First-principles data

CuGeAsTe (space group R3m) by r2SCAN (remark: without LO-TO splitting) -> highest Γ-point phonon frequency 246 cm^-1
TaRhCoZn (space group I-4m2), at 10 GPa by PBEsol (remark: without LO-TO splitting) -> highest Γ-point phonon frequency 248 cm^-1
MnCoS2 (space group P-4m2) by r2SCAN+rVV10 (remark: without LO-TO splitting) -> highest Γ-point phonon frequency 429 cm^-1
ordered W0.25Mo0.75S2 (space group P-6m2), strained +2.25% in shear between [1-100] and [0001] by PET-OMAD-S+D3(BJ) (machine-learned potential) (remark: without LO-TO splitting) -> highest Γ-point phonon frequency 470 cm^-1
LaAuZn2Ga (space group I4mm) by PBEsol (remark: without LO-TO splitting) -> highest Γ-point phonon frequency 202 cm^-1
ordered Cd0.25Zn0.75S0.25Se0.75 (space group P3m1) by r2SCAN (remark: without LO-TO splitting) -> highest Γ-point phonon frequency 315 cm^-1
Li2TlP (space group Fm-3m) by MACE-MPA-0 (machine-learned potential) (remark: without LO-TO splitting) -> highest Γ-point phonon frequency 271 cm^-1
CdSbP (space group P3m1) by r2SCAN+rVV10 (remark: without LO-TO splitting) -> highest Γ-point phonon frequency 247 cm^-1
2H-tantalum(IV) selenide by rev-vdW-DF2 (remark: without LO-TO splitting) -> highest Γ-point phonon frequency 259 cm^-1
LuTaSe4 (space group P2/c), -2% [010] uniaxial strain by r2SCAN (remark: without LO-TO splitting) -> highest Γ-point phonon frequency 269 cm^-1
CuCNSe (space group R3m) by r2SCAN (remark: without LO-TO splitting) -> highest Γ-point phonon frequency 2221 cm^-1
ZrCoNiSi2 (space group I-4m2), +2% uniaxial strain along [001], other dimensions held by HSE06 (remark: without LO-TO splitting) -> highest Γ-point phonon frequency 462 cm^-1